[DFT-r2SCAN] CuAlGeS4 in I-4: maximum longitudinal piezoelectric coefficient e_33* = 0.14 C m⁻², piezoelectric coefficient d_33 maximized over crystal orientation = 1.5 pC/N, max. piezo charge constant d (shear mode) = 3.1 pC/N, magnitude of d_h = 0.0 pC/N, maximum g_33 over all directions = 19.0 mV m/N, (k_t²)_max = 0.2 %
[r2SCAN + spin-orbit coupling] La2AlN3 in C2/c, mobile electrons: thermopower S with 1e+18 carriers/cm³ at 900 K = -714 μV/K, thermopower S with 1e+19 carriers/cm³ at 900 K = -516 μV/K, thermopower S with 1e+20 carriers/cm³ at 900 K = -320 μV/K, thermopower S with 1e+21 carriers/cm³ at 900 K = -137 μV/K
[DFT-r2SCAN] K3AuGe4 in Pmmn: ε_inf = 8.77, phonon contribution to the static permittivity = 4.12, index of refraction = 2.96, optical anisotropy Δn = 1.478, below-bandgap Fresnel reflectance = 0.245, electronic polarizability α_e = 41.9 Å³ per formula unit
[r2SCAN+rVV10] Ba2Pt in R-3m: per cent change in a-axis length for a unit-cell volume change of 1 per cent = 0.15, per cent change in c-axis length for a unit-cell volume change of 1 per cent = 0.71
[r2SCAN+rVV10] AlPoBr in P2_1/c: ω_max = 410 cm^-1, maximum longitudinal phonon frequency at the Gamma point = 410 cm^-1, phonon band center = 150 cm^-1, first-moment Debye temperature = 288 K, max. phononic bandgap width = 93 cm^-1, zero-point energy = 27.9 meV per atom
[DFT-r2SCAN] α-gallium(III) nitride: C11 = 364 GPa, C12 = 133 GPa, C13 = 95.5 GPa, C33 = 401 GPa, C44 = 98.0 GPa [measured: C11 390 GPa (wurtzite, single crystal, bulk), C12 145 GPa (298 K), C13 106 GPa (wurtzite, single crystal, bulk), C33 398 GPa (wurtzite), C44 105 GPa (wurtzite)]
[r2SCAN+U] NiU2O6 in P321, T/K = 300: Λ_median of heat-carrying phonons = 60 nm, v_median of heat-carrying phonons = 2.3 km s⁻¹, median relaxation time of heat-carrying phonons = 23 ps
[r2SCAN+rVV10] chromium antimony trisulfide (CrSbS3) in Pnma, T/K = 300: median heat-carrier speed in the least thermally conductive direction = 1.6 km s⁻¹, median τ_ph (heat carriers, lowest-κ direction) = 23 ps